A (112̄0) slab of NaRhSe₂ [R3̄m] (film thickness 3.8 Å) was studied in HSE (remark: doubtful), where its work function Φ equals 4.4 eV.

Within HSE, a (001) surface slab of manganese disilicide (film thickness ~15 Å) (remark: doubtful) is found to have a work function Φ of 4.6 eV.

A (112̄0) slab of NiCuAl₃ [R3m] (film thickness 8.3 Å) was studied in mBEEF, where its work function Φ equals 4.4 eV.

Within r²SCAN, a (101̄0) slab of Hf₂IrAl₃ [P6₃/mmc] (film thickness 4.5 Å) is found to have a work function Φ of 3.8 eV.

The (110) surface of Ti3GeC [Cmcm] (6.0 Å film) was studied in HSE, where its work function Φ equals 3.5 eV.

Within GGA-PBEsol, a (010) slab of InGa₃AsSb₃ [Cm] (film thickness 13.8 Å) is found to have a work function Φ of 4.3 eV.

Within r²SCAN, a (001) slab of CaNiIn₂ [Cmcm] (film thickness 3.8 Å) is found to have a work function Φ of 3.7 eV.

A (001) slab of PtPd₄Cu₄ [I4/mmm] (film thickness 5.6 Å) was studied in GGA-PBEsol, where its work function Φ equals 5.1 eV.

A (100) slab of La₂NiAl₄Ge₂ [I4/mmm] (film thickness 4.2 Å) was studied in GGA-PBEsol, where its work function Φ equals 3.7 eV.

Within r²SCAN, a (100) slab of Mg₂LaPt₂ [I4/mmm] (film thickness 4.1 Å) is found to have a work function Φ of 3.4 eV.

Within TM, the (110) surface of Pd2CuAl3 [P4/mmm] (8.6 Å film) is found to have a work function Φ of 4.7 eV.

Within HSEsol, a (110) surface slab of Mg₃RhCu₂ (thickness ≈ 9 Å, Ag substituted for the outermost Mg) is found to have a work function Φ of 4.6 eV.